Simulation summary

Nb_In in rhombohedral indium gallium zinc oxide (R3m) (ordered cell, defect charge +2) was studied in hybrid DFT (HSE06) (remark: its small supercell probably lowers the symmetry), where its minimum principal value of the onsite force-constant tensor Φii of the niobium atom equals 15.5 eV/Å², its on-site force constant of Nb along the intermediate principal axis equals 26.5 eV/Å² and its on-site force constant of Nb along the stiffest direction equals 26.5 eV/Å².

Phenol adsorbed on bare Mo(110) (1.12 nm² cell) was studied in r2SCAN+rVV10, where its closest approach of the molecule's C to any surface Mo atom equals 2.20 Å, its closest approach of the molecule's O to any surface Mo atom equals 2.39 Å, its maximum C-C bond elongation in the molecule upon adsorption equals 5 % and its sum of the Bader net atomic charges over the adsorbed molecule equals -1.02 e.